Computed values

With PBEsol+SOC, we obtain for FeB-type manganese monoboride (Pnma) an electronic DOS in a window of about ±0.2 eV centered on the Fermi energy of 0.552 states/eV per atom, a maximum spin magnetic moment on a single atom of 1.920 μ_B and a maximum absolute site-resolved orbital moment m<sub>orb</sub> of 0.016 μ_B.
With LDA, we obtain for ZnTa<sub>2</sub> (Fmmm) ([010] axis strained uniaxially by -1%) an electronic DOS in a window of about ±0.2 eV centered on the Fermi energy of 0.829 states/eV per atom and an average Fermi velocity of 4.412 10⁵ m/s.
With LDA, we obtain for Sn<sub>2</sub>FeCa (Cmcm) an electronic DOS in a window of about ±0.2 eV centered on the Fermi energy of 0.809 states/eV per atom and a maximum spin magnetic moment on a single atom of 1.876 μ_B.
With r2SCAN, we obtain for TaV2MoO6 (R3) (-0.8% biaxial strain in the (0001) plane) (remark: doubtful) an electronic DOS in a window of about ±0.2 eV centered on the Fermi energy of 0.416 states/eV per atom, a spin polarization around the Fermi energy of 99.98 %, a maximum spin magnetic moment on a single atom of 1.939 μ_B, a strain energy per atom of -15.35 meV atom⁻¹ and a mean in-plane stress σ<sub>∥</sub> (positive = tensile) of -2.045 GPa.
With PBEsol, we obtain for AlMo<sub>3</sub>Nb<sub>3</sub>Zr (R3) (remark: doubtful: the average over energy may be far from the value at the Fermi level itself, and can even change the other way) an electronic DOS in a window of about ±0.2 eV centered on the Fermi energy of 0.668 states/eV per atom.
With r2SCAN, we obtain for MoV<sub>7</sub> (I4/mmm) an electronic DOS in a window of about ±0.2 eV centered on the Fermi energy of 1.502 states/eV per atom.
With WC, we obtain for RuGe<sub>2</sub> (P4/mmm) (with the lattice vectors of RuSi<sub>2</sub>) an electronic DOS in a window of about ±0.2 eV centered on the Fermi energy of 0.306 states/eV per atom.
With PBEsol+D3(BJ), we obtain for BiInHg<sub>2</sub>Sr (C2/m) (under biaxial strain of +2% in the (010) plane) an electronic DOS in a window of about ±0.2 eV centered on the Fermi energy of 0.306 states/eV per atom.
With v2-sregTM, we obtain for V<sub>2</sub>HfTe<sub>4</sub> (C2/m) (remark: not the ground state) an electronic DOS in a window of about ±0.2 eV centered on the Fermi energy of 0.610 states/eV per atom, a spin polarization around the Fermi energy of 34.51 % and a maximum spin magnetic moment on a single atom of 2.086 μ_B.
Calculations on Hf2VPt (P4/mmm) with r2SCAN yield an electronic DOS in a window of about ±0.2 eV centered on the Fermi energy of 1.006 states/eV per atom, an average Fermi velocity of 3.688 10⁵ m/s, a Hill-averaged Poisson ratio of 0.345, a longitudinal wave speed c<sub>L</sub> in a polycrystal of 4.147 km s⁻¹, an isotropic aggregate V<sub>S</sub> of 2.019 km s⁻¹ and an elastic Debye temperature θ<sub>D</sub> of 259.3 K.
With WC, we obtain for SrMnO3 (R-3c) (remark: not the ground state) an electronic DOS in a window of about ±0.2 eV centered on the Fermi energy of 0.334 states/eV per atom, a spin polarization around the Fermi energy of 98.01 % and a maximum spin magnetic moment on a single atom of 2.487 μ_B. In the lab, SrMnO3 (cubic, Pm-3m) shows an ordered moment of 2.6 μB (for Mn, 77 K).
Calculations on PuGe<sub>2</sub> (P6/mmm) with rMS-RPBEl (remark: not the ground state) yield an electronic DOS in a window of about ±0.2 eV centered on the Fermi energy of 2.394 states/eV per atom, an average Fermi velocity of 1.166 10⁵ m/s, a spin polarization around the Fermi energy of 79.53 % and a maximum spin magnetic moment on a single atom of 5.260 μ_B.
With MS1, we obtain for Ga<sub>2</sub>Cr<sub>2</sub>Lu (I4/mmm) an electronic DOS in a window of about ±0.2 eV centered on the Fermi energy of 0.525 states/eV per atom and a maximum spin magnetic moment on a single atom of 3.015 μ_B.
Calculations on hcp Fe (P63/mmc) (+3.6% shear strain between [11-20] and [1-100]) with MN12-SX (remark: doubtful: the differences between the cells may be largely numerical noise or rounding) yield an electronic DOS in a window of about ±0.2 eV centered on the Fermi energy of 0.734 states/eV per atom and an average Fermi velocity of 6.169 10⁵ m/s.
Calculations on InPd<sub>4</sub>Co (Cmmm) (with the lattice vectors of AuPd<sub>4</sub>In) with PBEsol yield an electronic DOS in a window of about ±0.2 eV centered on the Fermi energy of 0.978 states/eV per atom, a spin polarization around the Fermi energy of -61.03 %, a modulus of rigidity (Hill average) of 41.85 GPa, a VRH-averaged elastic modulus E of 112.9 GPa, a maximum spin magnetic moment on a single atom of 1.948 μ_B and a Hill-averaged Poisson ratio of 0.349.
With MGGAC, we obtain for Rh<sub>2</sub>NiHf<sub>3</sub> (P4/mmm) an electronic DOS in a window of about ±0.2 eV centered on the Fermi energy of 0.889 states/eV per atom.
With r2SCAN, we obtain for WTa<sub>3</sub> (Immm) an electronic DOS in a window of about ±0.2 eV centered on the Fermi energy of 0.881 states/eV per atom, an average Fermi velocity of 5.181 10⁵ m/s, a modulus of rigidity (Hill average) of 83.53 GPa, a VRH-averaged elastic modulus E of 223.2 GPa, a Hill-averaged Poisson ratio of 0.336 and a longitudinal wave speed c<sub>L</sub> in a polycrystal of 4.421 km s⁻¹.
With LDA, we obtain for InNiY (P6<sub>3</sub>/mmc) an electronic DOS in a window of about ±0.2 eV centered on the Fermi energy of 0.685 states/eV per atom.
With PBEsol, we obtain for CoCsS<sub>2</sub> (Immm) (under biaxial strain of -1.5% in the (100) plane) an electronic DOS in a window of about ±0.2 eV centered on the Fermi energy of 0.700 states/eV per atom, a spin polarization around the Fermi energy of -33.22 %, a maximum spin magnetic moment on a single atom of 0.459 μ_B, a strain energy per atom of 1.931 meV atom⁻¹ and a mean in-plane stress σ<sub>∥</sub> (positive = tensile) of -0.691 GPa.
Calculations on Pt<sub>4</sub>RhV<sub>3</sub> (Amm2) (pressure: 12 GPa) with r2SCAN yield an electronic DOS in a window of about ±0.2 eV centered on the Fermi energy of 0.934 states/eV per atom.
Calculations on NiFePt<sub>2</sub> (Imm2) with r2SCAN yield an electronic DOS in a window of about ±0.2 eV centered on the Fermi energy of 0.568 states/eV per atom, an average Fermi velocity of 4.331 10⁵ m/s, a spin polarization around the Fermi energy of -50.14 % and a maximum spin magnetic moment on a single atom of 3.248 μ_B.
With WC, we obtain for ZnFeSr<sub>2</sub>O<sub>6</sub> (Fm-3m) an electronic DOS in a window of about ±0.2 eV centered on the Fermi energy of 0.416 states/eV per atom, a spin polarization around the Fermi energy of -85.81 % and a maximum spin magnetic moment on a single atom of 2.346 μ_B.
With rVV10+SOC, we obtain for TaPt<sub>2</sub>S<sub>6</sub> (C2/m) an electronic DOS in a window of about ±0.2 eV centered on the Fermi energy of 0.573 states/eV per atom.
Calculations on Zr5N4 (R-3m) with PBEsol yield an electronic DOS in a window of about ±0.2 eV centered on the Fermi energy of 0.512 states/eV per atom.
Calculations on Sc4CoCu2Ga (R-3m) (-1.2% biaxial strain in the (10-10) plane) with SG4 yield an electronic DOS in a window of about ±0.2 eV centered on the Fermi energy of 0.638 states/eV per atom.
With SCAN, we obtain for AgPd<sub>2</sub>La<sub>2</sub> (Cmmm) (under biaxial strain of -3% in the (001) plane) an electronic DOS in a window of about ±0.2 eV centered on the Fermi energy of 0.650 states/eV per atom.
With r2SCAN, we obtain for SnSi<sub>5</sub>C<sub>2</sub> (Pmm2) ([010], [100] shear strain component = +3.6%) an electronic DOS in a window of about ±0.2 eV centered on the Fermi energy of 0.253 states/eV per atom, a strain energy per atom of 5.074 meV atom⁻¹ and a τ<sub>shear</sub> of 2.982 GPa.
With HISS+SOC, we obtain for WV<sub>3</sub>Ta<sub>2</sub> (R-3m) (under biaxial strain of -2% in the (11-20) plane) an electronic DOS in a window of about ±0.2 eV centered on the Fermi energy of 0.224 states/eV per atom.
Calculations on Ga<sub>3</sub>ZnCo<sub>4</sub> (P4/mmm) with HISS yield an electronic DOS in a window of about ±0.2 eV centered on the Fermi energy of 0.163 states/eV per atom, a modulus of rigidity (Hill average) of 121.5 GPa, a VRH-averaged elastic modulus E of 305.3 GPa, an elastic modulus C<sub>11</sub> of 347.8 GPa, an elastic modulus C<sub>12</sub> of 144.9 GPa and an elastic modulus C<sub>13</sub> of 140.5 GPa.
Calculations on ruthenium sesquioxide (Ru<sub>2</sub>O<sub>3</sub>) (C2/m) with r2SCAN yield an electronic DOS in a window of about ±0.2 eV centered on the Fermi energy of 0.407 states/eV per atom.
Calculations on NiPd<sub>2</sub>RuSi<sub>4</sub> (Pm) ([010] axis strained uniaxially by +1%) with r2SCAN-L yield an electronic DOS in a window of about ±0.2 eV centered on the Fermi energy of 0.252 states/eV per atom.
With r2SCAN, we obtain for Ti2WPt3 (P3m1) (at 9 GPa) (remark: doubtful: the average over energy may be far from the value at the Fermi level itself, and can even change the other way) an electronic DOS in a window of about ±0.2 eV centered on the Fermi energy of 0.702 states/eV per atom.